First-principles data

compound  symmetry  theory  result
CaLaAgTe3  P21/m  SevenNet-l3i5+D3(BJ) (machine-learned potential)  arithmetic mean of the Voigt and Reuss shear moduli 18.06 GPa; VRH-averaged elastic modulus E 46.68 GPa; Poisson's ratio (Hill) 0.292; isotropic aggregate VP 3.149 km s⁻¹; polycrystalline transverse sound velocity 1.706 km s⁻¹; Debye characteristic temperature from elastic data 182.7 K
V2PdAg  C2/m  MACE-MPA-0 (machine-learned potential)  arithmetic mean of the Voigt and Reuss shear moduli 54.48 GPa; VRH-averaged elastic modulus E 145.6 GPa; C11 173.6 GPa; C12 148.4 GPa; C13 110.2 GPa; C33 254.4 GPa
Ga3AlSe4  P3m1  rVV10  arithmetic mean of the Voigt and Reuss shear moduli 17.42 GPa; VRH-averaged elastic modulus E 44.09 GPa; C11 87.21 GPa; C12 24.32 GPa
Ru4Pd2Ni2Si5Ge3  Cm  PET-OMat-S (machine-learned potential)  arithmetic mean of the Voigt and Reuss shear moduli 72.04 GPa; VRH-averaged elastic modulus E 188.1 GPa; largest normal-mode wavenumber at the simulation cell's Brillouin-zone center 383.1 1/cm; formation energy referenced to the Pm phases of Ru2PdNiGe4 and Ru2PdNiSi4 14.53 meV per atom; Poisson's ratio (Hill) 0.305; isotropic aggregate VP 5.672 km s⁻¹
Zn3Cd5Hg2Se2Te8  Pm  Stillinger-Weber (force field)  arithmetic mean of the Voigt and Reuss shear moduli 20.46 GPa; VRH-averaged elastic modulus E 53.79 GPa; largest normal-mode wavenumber at the simulation cell's Brillouin-zone center 278.2 1/cm; formation energy referenced to the R3m phases of Cd4HgSeTe4 and Zn4HgSeTe4 11.62 meV per atom; Poisson's ratio (Hill) 0.314; isotropic aggregate VP 3.464 km s⁻¹
Sc2HfZr3Zn6  I4mm  PET-MAD-S 1.6 (machine-learned potential)  arithmetic mean of the Voigt and Reuss shear moduli 27.22 GPa; VRH-averaged elastic modulus E 74.44 GPa; largest normal-mode wavenumber at the simulation cell's Brillouin-zone center 239.3 1/cm; formation energy referenced to the P4/mmm phases of ScZr2Zn3 and ScHf2Zn3 0.933 meV per atom; Poisson's ratio (Hill) 0.367; isotropic aggregate VP 4.287 km s⁻¹
SrInP  Pnma  PET-MAD-S 1.6 (machine-learned potential)  arithmetic mean of the Voigt and Reuss shear moduli 30.84 GPa; VRH-averaged elastic modulus E 76.42 GPa; Poisson's ratio (Hill) 0.239; isotropic aggregate VP 4.379 km s⁻¹; polycrystalline transverse sound velocity 2.564 km s⁻¹; Debye characteristic temperature from elastic data 280.3 K
In3PAs2  Imm2  PET-MAD-S 1.6 (machine-learned potential)  arithmetic mean of the Voigt and Reuss shear moduli 25.67 GPa; VRH-averaged elastic modulus E 67.17 GPa; Poisson's ratio (Hill) 0.308; HV (empirical estimate) 3.876 GPa; isotropic aggregate VP 4.185 km s⁻¹; polycrystalline transverse sound velocity 2.203 km s⁻¹
AgInSTe  Cc  PBEsol  arithmetic mean of the Voigt and Reuss shear moduli 15.30 GPa; VRH-averaged elastic modulus E 41.77 GPa; Poisson's ratio (Hill) 0.365; isotropic aggregate VP 3.566 km s⁻¹; polycrystalline transverse sound velocity 1.643 km s⁻¹
Zr3Co2Ga4  C2/m  MACE-MPA-0 (machine-learned potential)  arithmetic mean of the Voigt and Reuss shear moduli 60.37 GPa; VRH-averaged elastic modulus E 154.7 GPa; Poisson's ratio (Hill) 0.281; isotropic aggregate VP 5.209 km s⁻¹; polycrystalline transverse sound velocity 2.873 km s⁻¹; Debye characteristic temperature from elastic data 371.4 K
Sr2Ca6Ir  Fm-3m  PBEsol  arithmetic mean of the Voigt and Reuss shear moduli 8.64 GPa; VRH-averaged elastic modulus E 22.16 GPa; C11 23.22 GPa; C12 13.77 GPa; C44 12.95 GPa; Poisson's ratio (Hill) 0.282
TaFePt2  I4/mmm  MACE-MPA-0 (machine-learned potential)  arithmetic mean of the Voigt and Reuss shear moduli 115.5 GPa; VRH-averaged elastic modulus E 300.3 GPa; C11 356.6 GPa; C12 199.6 GPa; C13 185.2 GPa; C33 400.9 GPa
Mg3RuPd2In3  P-62m  PET-OMat-S (machine-learned potential)  arithmetic mean of the Voigt and Reuss shear moduli 23.67 GPa; VRH-averaged elastic modulus E 64.20 GPa; C11 127.3 GPa; C12 82.20 GPa; C13 61.52 GPa; C33 68.41 GPa
In4PSb3  R3m  PET-OMAD-S (machine-learned potential)  arithmetic mean of the Voigt and Reuss shear moduli 20.60 GPa; VRH-averaged elastic modulus E 53.65 GPa; C11 75.49 GPa; C12 29.49 GPa; C13 28.32 GPa; C33 83.99 GPa
TiAu8  I4/mmm  PET-OMat-S (machine-learned potential)  arithmetic mean of the Voigt and Reuss shear moduli 17.32 GPa; VRH-averaged elastic modulus E 49.79 GPa; C11 149.2 GPa; C12 117.0 GPa; C13 127.1 GPa; C33 145.4 GPa
Cr3Si-type Ta3Pt  -  r2SCAN  arithmetic mean of the Voigt and Reuss shear moduli 107.2 GPa; VRH-averaged elastic modulus E 280.0 GPa; C11 462.1 GPa; C12 130.1 GPa; C44 79.40 GPa; Poisson's ratio (Hill) 0.306